TbPbSn2(110) surface (P4/mmm) by r2SCAN+rVV10 → vacuum work function 4.1 eV
KCu4Te2S(100) surface (P4/mmm) by DFT (PBEsol) → vacuum work function 4.8 eV
MgPdSn (R-3m), (01-18) surface by r2SCAN meta-GGA → vacuum work function 4.2 eV
Pd3CuZn5 (P-31m), (0001) surface by r2SCAN meta-GGA → vacuum work function 4.4 eV
CuSi2 (Fm-3m), (210) surface by r2SCAN meta-GGA → vacuum work function 4.6 eV
BaRu2Si2(110) surface (Fddd) by r2SCAN meta-GGA → vacuum work function 3.8 eV
TaNb4C5(310) surface (I4/m) by r2SCAN meta-GGA → vacuum work function 3.6 eV
SrCu4Zn2(011) surface (Pnma) by r2SCAN meta-GGA → vacuum work function 2.9 eV
Ta2W3Si10(401) surface (C2/m) by r2SCAN meta-GGA → vacuum work function 4.4 eV
LiPd3H4(201) surface (Pbam) by DFT (PBEsol) → vacuum work function 4.8 eV
VB3 (C2/m), (111) surface by r2SCAN meta-GGA → vacuum work function 4.9 eV
Fe4RuSi5(110) surface (P4/mmm), spin polarization neglected by r2SCAN meta-GGA → vacuum work function 5.0 eV
Ti2Nb3Al (P-3m1), (11-20) surface by r2SCAN meta-GGA → vacuum work function 4.2 eV
half-Heusler NbFeSb(110) surface, spin polarization neglected by r2SCAN meta-GGA → vacuum work function 4.1 eV
fluorite-type TmH2(331) surface by DFT (PBEsol) → vacuum work function 2.3 eV
Mg3GeBr3(110) surface (Pm-3m) by DFT (PBEsol) → vacuum work function 5.3 eV
Sr2NbO4(102) surface (I4/mmm) by DFT (PBEsol) → vacuum work function 2.8 eV
Sc3O4(010) surface (Cmmm) by r2SCAN meta-GGA → vacuum work function 1.9 eV
TiFe4Co4ZnGa2 (I-4m2), (100) surface by r2SCAN meta-GGA → vacuum work function 4.6 eV
Cs2In2Sb2I(017) surface (Immm) by r2SCAN+rVV10 → vacuum work function 3.5 eV
OsBeGe(113) surface (P4/nmm) by r2SCAN meta-GGA → vacuum work function 4.8 eV
Hf2ZnGe2As2(111) surface (P-4m2) by r2SCAN meta-GGA → vacuum work function 4.3 eV
Li2PdSn(110) surface (F-43m) by r2SCAN meta-GGA → vacuum work function 4.0 eV
Ta3Ge(021) surface (Cmcm) by r2SCAN meta-GGA → vacuum work function 4.5 eV